{"formula": "AgInSn2", "sg": "R3m, rhombohedral", "xc": "r²SCAN", "bare plasma frequency ω_pl [eV]": 7.27, "RMS Fermi velocity [×10⁵ m/s]": 10.7, "ρλ [×10⁻¹⁶ Ω m²]": 10.5, "plasma frequency along the direction where it is lowest [eV]": 6.68, "highest plasma frequency ω_p in any direction [eV]": 8.31, "ρ_0λ along the best axis [×10⁻¹⁶ Ω m²]": 8.16}